Computed values

orthorhombic Zr3Cr2Ga6 in Pmmn, no. 59, (011) surface plane by DFT (PBEsol) -> work function φ 4.43 eV
CaPdSb in Pnma, (100) surface by r2SCAN+rVV10 -> work function φ 2.45 eV
PtIn in C2/m, (11-2) surface by r2SCAN meta-GGA -> work function φ 4.34 eV
trigonal MgZr2H6 in P-3m1, no. 164, (01-11) surface plane by r2SCAN meta-GGA -> work function φ 3.24 eV